According to optB88-vdW, Cd₂PtSn [Cmc2₁] (+0.5% uniaxial strain parallel to [001]) has an electronic density of states near the Fermi level (within about 0.2 eV) of 0.349 states/eV per atom.
According to DFT-PBEsol, Hg₃MgS₄ [Amm2] (+3.6% [001]/[010] shear strain) (remark: doubtful: the gap is so narrow that the bands may be crossed or inverted) has a theoretical minimum direct band gap of 0.067 eV.
At the optB88-vdW level, COTe [R3m] (remark: doubtful: the differences between the cells may be largely numerical noise or rounding; without LO-TO splitting) shows a top zone-centre optical mode of 1867 cm^-1.
According to rev-vdW-DF2, Sn2HfSSe5 [P3m1] has a harmonic average of the effective mass of holes over crystal directions of 0.703 m0.